First-principles data

Q: What does PBEsol give for Zn5S2Se2Te (Imm2)?
A: The bulk modulus K is 66 GPa.

Q: What does PBEsol give for ZnCdMgO3 (P21/m)?
A: The bulk modulus K is 157 GPa.

Task: estimate the r2SCAN result for GaInAg2Te4 (I-4).
Answer: bulk modulus K 44 GPa

Q: What does PET-MAD-S 1.6 (machine-learned potential) give for Zn2YLaCs2Te6 (C2/m)?
A: The bulk modulus K is 19 GPa.

Task: estimate the EAM (force field) result for CoAl3 (Pm-3m).
Answer: bulk modulus K 101 GPa

Task: estimate the PET-OMat-S+D3(BJ) (machine-learned potential) result for Bi2Sb4Se2Te7 (C2/m).
Answer: bulk modulus K 36 GPa

Q: What does MACE-MPA-0 (machine-learned potential) give for W5Nb3 (Im-3m)?
A: The bulk modulus K is 302 GPa.

Q: What does MACE-MPA-0 (machine-learned potential) give for Mg3Cd3Se5S (P31m)?
A: The bulk modulus K is 44 GPa.

Task: estimate the LDA result for Cd3ZnTe2Se2 (Cmm2).
Answer: bulk modulus K 54 GPa

Task: estimate the PET-MAD-S 1.6 (machine-learned potential) result for Ga4Sb3P (P-43m).
Answer: bulk modulus K 54 GPa

Task: estimate the PBEsol result for CoFeCrScO6 (R3).
Answer: bulk modulus K 218 GPa

Task: estimate the PBEsol result for ordered CsI0.25Br0.75 (Pm-3m).
Answer: bulk modulus K 12 GPa

Q: What does PBE give for NbTaLi2O6 (R3)?
A: The bulk modulus K is 113 GPa.

Q: What does LDA give for In2PBr (Pmn21)?
A: The bulk modulus K is 21 GPa.

Q: What does PBE give for L12 PdAu3 (Pm-3m)?
A: The bulk modulus K is 147 GPa.

Q: What does SevenNet-0 (machine-learned potential) give for SnHfSi2O8 (I-4m2)?
A: The bulk modulus K is 202 GPa.